Within rMS-RPBEl, Ga$_2$BiAs [P$\bar{4}$m2] is found to have a volume per atom of 28 Å³/atom.